Computed values

Q: What does revPBE0 give for CdZn2O3 (space group P3m1) (+2.25% biaxial strain in the (10-10) plane, other dimensions held)?
A: The calculated smallest direct gap is 1.898 eV.

Q: What does sX-LDA give for beta-Ga2Se3 (space group Cc) (+1.8% shear strain between [100] and [010])?
A: The calculated smallest direct gap is 1.764 eV.
Experiment gives unstrained Ga2Se3 (β, Cc) a band gap of 1.98 eV (300 K, electrical).